Computed values

The Hf–La complex (Hf_Zr–La_Zr) in monoclinic zirconia (charge 0, spin 1/2, about C1 symmetry, nucleus: Zr with 7 O at 2.03 to 2.33 Å, 3.9 Å from the atom with the most spin) was studied in PBEsol on HSE06 geometries (remark: a lower, rearranged state exists; the isotropic part lacks core polarization), where its ⁹¹Zr anisotropic hyperfine coupling constant b (A∥ = a + 2b) equals -3.74 MHz.

A Rh atom occupying a Hf lattice site in ordered Hf0.5Zr0.5O2 [Pc] (polar orthorhombic phase, Hf and Zr in alternate (001) planes, charge -2, spin 1/2, about C1 symmetry, nucleus: Zr with 7 O at 1.96 to 2.29 Å, 3.49 Å from the atom with the most spin) was studied in DD-PBE0 on HSE06 geometries (remark: hardly checked against measurements for such a metal; the isotropic part lacks core polarization), where its ⁹¹Zr anisotropic hyperfine coupling constant b (A∥ = a + 2b) equals -0.44 MHz.

Within r2SCAN on HSE06 geometries, the Zr–O complex (Zr_Si–O_i) in quartz (silica) [P3_221] (charge +1, spin 1/2, about C1 symmetry, nucleus: Zr with 6 O at 1.89 to 2.52 Å, part of the defect, 2.32 Å from the atom with the most spin) (remark: the isotropic part lacks core polarization; in a test radical the isotropic part was over 25% off the all-electron value) is found to have a ⁹¹Zr anisotropic hyperfine coupling constant b (A∥ = a + 2b) of -0.35 MHz.

The F–Zr complex (F_O–Zr_Hf) in polar orthorhombic hafnium oxide [Pca2_1] (charge 0, spin 1/2, on the O site with 3 Hf at a mean 2.10 Å, about C1 symmetry, nucleus: Zr with 6 O at 2.10 to 2.38 Å and 1 F at 2.21 Å, part of the defect and with the most spin) was studied in HSE06 (remark: hardly checked against measurements for such a metal; the electron may be partly the host's own; the orbital term is left out, and may be large; the isotropic part lacks core polarization), where its ⁹¹Zr anisotropic hyperfine coupling constant b (A∥ = a + 2b) equals -14.7 MHz.

Within r2SCAN on HSE06 geometries, a vacancy of Zr in ZrSiO4 [I41/amd] (charge -1, spin 1/2, about C1 symmetry, nucleus: Zr with 8 O at 1.98 to 2.38 Å, 2.38 Å from the atom with the most spin) (remark: this charge is never the stable one; the state is in doubt; the isotropic part lacks core polarization; in a test radical the isotropic part was over 25% off the all-electron value) is found to have a ⁹¹Zr anisotropic hyperfine coupling constant b (A∥ = a + 2b) of 0.39 MHz.

Within r2SCAN on HSE06 geometries, the O–Zr complex (O_N–Zr_Al) in wurtzite aluminum nitride (charge -1, spin 1/2, about Cs symmetry, nucleus: Zr with 1 O at 2.11 Å and 4 N at 2.11 to 2.80 Å, part of the defect and with the most spin) (remark: hardly checked against measurements for such a metal; the orbital term is left out, and may be large; the isotropic part lacks core polarization; in a test radical the isotropic part was over 25% off the all-electron value) is found to have a ⁹¹Zr anisotropic hyperfine coupling constant b (A∥ = a + 2b) of 13.5 MHz.

The Zr–vacancy complex (Zr_La–V_O) in A-lanthanum oxide (charge -2, spin 3/2, on the O site with 4 La at a mean 2.39 Å, about C3v symmetry, nucleus: Zr with 3 O at 2.06 Å, part of the defect, 3.42 Å from the atom with the most spin) was studied in HSE06 (remark: hardly checked against measurements for such a metal; the isotropic part lacks core polarization), where its ⁹¹Zr anisotropic hyperfine coupling constant b (A∥ = a + 2b) equals -1.72 MHz.